Calculated properties

r²SCAN predicts that La₆RuGa₂ in P-62m has a first-neighbor distance r(La–Ru) of 3.01 Å and a first-neighbor distance r(La–Ga) of 3.16 Å.